formula & symmetry & functional & result & experiment \\
\hline
Nb-Co-Cu compound Nb2Co2Cu & P4/mbm, tetragonal & DFT (r2SCAN) & density 8.813 g/cm³; mean distance to the nearest neighbour 2.460 Å; lattice constant a 6.818 Å; lattice constant c 2.977 Å; mean distance from Nb to its 6 nearest neighbours 2.514 Å & - \\
lithium cerium bismuth arsenide (Li6Ce2BiAs3) & Cm, monoclinic & DFT-PBEsol & density 5.497 g/cm³; mean distance to the nearest neighbour 2.656 Å; lattice constant a 15.89 Å; lattice constant b 4.336 Å; lattice constant c 7.520 Å; β of the conventional cell 118.2 ° & - \\
Ca-Zn-Cd compound Ca3Zn3Cd & Imm2, orthorhombic & DFT (r2SCAN) & density 4.016 g/cm³; mean distance to the nearest neighbour 2.861 Å; lattice constant a 3.971 Å; lattice constant b 4.489 Å; lattice constant c 19.89 Å; mean distance from Zn to its 2 nearest neighbours 2.630 Å & - \\
Pt-Co-Cu compound Pt2Co3Cu3 & C222, orthorhombic & DFT-PBEsol & density 13.03 g/cm³; mean distance to the nearest neighbour 2.551 Å; lattice constant a 5.108 Å; lattice constant b 7.392 Å; lattice constant c 5.112 Å; mean distance from Cu to its 12 nearest neighbours 2.575 Å & - \\
Mo3SiGe5 & C2, monoclinic & DFT (r2SCAN) & density 8.493 g/cm³; mean distance to the nearest neighbour 2.614 Å; lattice constant a 4.765 Å; lattice constant b 8.273 Å; lattice constant c 6.736 Å; β of the conventional cell 90.21 ° & - \\
Nb-Mo-Ir-Co compound Nb3MoIr6Co6 & Imm2, orthorhombic & DFT (r2SCAN) & density 14.29 g/cm³; mean distance to the nearest neighbour 2.637 Å; lattice constant a 5.412 Å; lattice constant b 8.616 Å; lattice constant c 9.377 Å; mean distance from Mo to its 12 nearest neighbours 2.678 Å & - \\
Zn3CdSi4As8 & C2 & hybrid DFT (HSE06) & density 4.772 g/cm³; mean distance to the nearest neighbour 2.394 Å; lattice constant a 8.051 Å; lattice constant b 10.95 Å; lattice constant c 8.054 Å; β of the conventional cell 90.02 ° & - \\
barium copper palladium oxide (BaCuPd2O4) & Ama2, orthorhombic & DFT (r2SCAN) & density 7.596 g/cm³; mean distance to the nearest neighbour 2.145 Å; lattice constant a 5.926 Å; lattice constant b 8.412 Å; lattice constant c 8.379 Å; mean distance from Cu to its 4 nearest neighbours 2.082 Å & - \\
strontium calcium zirconium oxide (Sr3CaZr4O12) & P-42m, tetragonal & hybrid DFT (HSE06) & density 5.216 g/cm³; mean distance to the nearest neighbour 2.180 Å; lattice constant a 5.738 Å; lattice constant c 8.312 Å; mean distance from Sr to its 8 nearest neighbours 2.737 Å; mean distance from Ca to its 8 nearest neighbours 2.691 Å & - \\
strontium yttrium tantalate (Sr2YTaO6) & I4/m, tetragonal & hybrid DFT (HSE06) & density 6.373 g/cm³; mean distance to the nearest neighbour 2.135 Å; lattice constant a 5.797 Å; lattice constant c 8.391 Å; mean distance from Sr to its 12 nearest neighbours 2.938 Å & - \\
cadmium metastannate (CdSnO3) & R3c, rhombohedral & DFT-PBEsol & density 7.421 g/cm³; mean distance to the nearest neighbour 2.088 Å; lattice constant a 5.545 Å; lattice constant c 14.07 Å; mean distance from Cd to its 3 nearest neighbours 2.208 Å & CdSnO3 (perovskite type, Pnma): density = 7.615 g/cm³ (X-ray cell volume) \\
potassium sodium gold carbide (K2NaAu3C6) & C2/m, monoclinic & DFT-PBEsol & density 4.916 g/cm³; mean distance to the nearest neighbour 1.832 Å; lattice constant a 11.74 Å; lattice constant b 5.819 Å; lattice constant c 7.771 Å; β of the conventional cell 103.5 ° & - \\
LiAgAlGaS4 & I-4 & hybrid DFT (HSE06) & density 3.395 g/cm³; mean distance to the nearest neighbour 2.325 Å; lattice constant a 5.665 Å; lattice constant c 10.36 Å; mean distance from Al to its 4 nearest neighbours 2.259 Å; mean distance from Ga to its 4 nearest neighbours 2.290 Å & - \\
Hf2ZrSSe5 & Cm, monoclinic & HSE06+D3 & density 6.391 g/cm³; mean distance to the nearest neighbour 2.619 Å; mean distance from Zr to its 6 nearest neighbours 2.679 Å & - \\
Ni-Co compound NiCo & P2/m, monoclinic & DFT (r2SCAN) & density 9.211 g/cm³; mean distance to the nearest neighbour 2.437 Å; lattice constant a 6.049 Å; lattice constant b 2.443 Å; lattice constant c 8.611 Å; β of the conventional cell 90.92 ° & - \\
Ba3SrSe3Te & Immm, orthorhombic & hybrid DFT (HSE06) & density 4.860 g/cm³; mean distance to the nearest neighbour 3.247 Å; lattice constant a 6.629 Å; lattice constant b 6.690 Å; lattice constant c 13.31 Å; mean distance from Ba to its 6 nearest neighbours 3.342 Å & - \\
AgSi2Bi2As & Cc & DFT (r2SCAN) & density 6.487 g/cm³; mean distance to the nearest neighbour 2.532 Å; lattice constant a 7.329 Å; lattice constant b 13.13 Å; lattice constant c 7.364 Å; β of the conventional cell 108.4 ° & - \\
SnGeSeS & Pc, monoclinic & r²SCAN+rVV10 & density 5.183 g/cm³; mean distance to the nearest neighbour 2.509 Å; lattice constant a 7.729 Å; lattice constant b 4.536 Å; lattice constant c 11.05 Å; β of the conventional cell 90.97 ° & - \\
Fr2SbAs2 & C2/m, monoclinic & hybrid DFT (HSE06) & density 5.154 g/cm³; mean distance to the nearest neighbour 3.023 Å; lattice constant a 10.10 Å; lattice constant b 11.04 Å; lattice constant c 9.559 Å; β of the conventional cell 119.8 ° & - \\
In3GaAl2P3Sb2As & R3, rhombohedral & DFT (r2SCAN) & density 4.645 g/cm³; mean distance to the nearest neighbour 2.533 Å; lattice constant a 7.219 Å; lattice constant c 20.89 Å; mean distance from In to its 4 nearest neighbours 2.644 Å; mean distance from Ga to its 4 nearest neighbours 2.525 Å & - \\
potassium silver oxide (KAgO2) & P2/m, monoclinic & DFT (r2SCAN) & density 4.742 g/cm³; mean distance to the nearest neighbour 2.212 Å; mean distance from K to its 10 nearest neighbours 2.854 Å & - \\
Al6P2As3Sb & Pmm2 & DFT (r2SCAN) & density 3.430 g/cm³; mean distance to the nearest neighbour 2.427 Å; lattice constant a 4.023 Å; lattice constant b 12.10 Å; lattice constant c 5.671 Å; mean distance from Al to its 4 nearest neighbours 2.466 Å & - \\
SiC3O8 & C2, monoclinic & DFT (r2SCAN) & density 2.660 g/cm³; mean distance to the nearest neighbour 1.403 Å; lattice constant a 5.876 Å; lattice constant b 11.08 Å; lattice constant c 4.100 Å; β of the conventional cell 116.1 ° & - \\
Y4P3Sb & Cmmm, orthorhombic & DFT (r2SCAN) & density 4.815 g/cm³; mean distance to the nearest neighbour 2.865 Å; lattice constant a 8.250 Å; lattice constant b 11.64 Å; lattice constant c 4.097 Å; mean distance from P to its 6 nearest neighbours 2.880 Å & - \\